formula & case & functional & remark & transition-state destabilisation relative to the clean surface, both energies referenced to the gas (positive = less stable) [eV] \\
\hline
the reaction N2O* → N2* + O* on Ru(0001) precovered with 3.1 Me-amd per nm² & 1.59 nm² cell, Me-amd: N,N'-dimethylacetamidinate & optB88-vdW//rev-vdW-DF2 & the same calculation in rev-vdW-DF2 missed its lab check on clean surfaces' barriers; the saddle has no imaginary mode on a rigid slab; the saddle is mainly another motion than the bond's breaking; the clean surface's cell may differ in width & 0.10 \\
surface step chd* → cyclo[CH$_{2}$CHCHCHCHCH]* + H* on the Rh(111) surface carrying 9.9 preadsorbed F per nm² & 1.01 nm² cell, chd: 1,3-cyclohexadiene & r2SCAN+rVV10//rev-vdW-DF2 & the same calculation in rev-vdW-DF2 missed its lab check on clean surfaces' barriers; the slab's lower magnetic state isn't used; the clean surface's value is doubtful & -0.27 \\
MoO$_{2}$F$_{2}$* → MoOF$_{2}$* + O* on Mo(110) precovered with 14.3 Zn/nm² & 1.12 nm² cell & optB88-vdW//rev-vdW-DF2 & the same calculation in rev-vdW-DF2 missed its lab check on clean surfaces' barriers; the barrier may be too high, as the path starts above the reactants' lowest state; the clean surface was searched harder than the layer & 4.10 \\
the reaction N2O* → N2* + O* on Ir(111) precovered with 7.8 Cl per nm² & 1.03 nm² cell & rev-vdW-DF2 & this method missed its lab check on clean surfaces' barriers; the layer rearranges into a higher form than its reference, and a lower one may exist; the search may have missed a lower arrangement of the layer; it binds differently on the clean surface & 0.78 \\